DFT results

AsGa₄PSb₂ [Pm, #6], neutral native P interstitial (Pᵢ), 32-atom supercell; HSE06+D3(BJ); calculated max. energy gap near E_F 0.648 eV; calculated occupied-unoccupied gap 0.648 eV; total spin magnetic moment of the cell 1 Bohr magnetons; maximum spin magnetic moment on a single atom 0.199 Bohr magnetons
TiNiGe2 [Pmn21], (100) surface, 5.8 Å film; optB88-vdW (remark: doubtful: it includes the strain energy of another functional's geometry); surface energy σ 1.2 J/m²
rock-salt SnTe [Fm-3m], Se substituting for Te, 1 in 16; PBEsol; lattice parameter a 6.257 angstrom; average distance from the dopant site to its 6 nearest neighbors 3.047 angstrom; volumetric strain based on volume per atom -0.951 %
hexagonal-diamond Ge [P63/mmc], (10-10) surface, 10.4 Å film, hydrogen-capped; LDA; conduction band minimum below the vacuum level 3.1 eV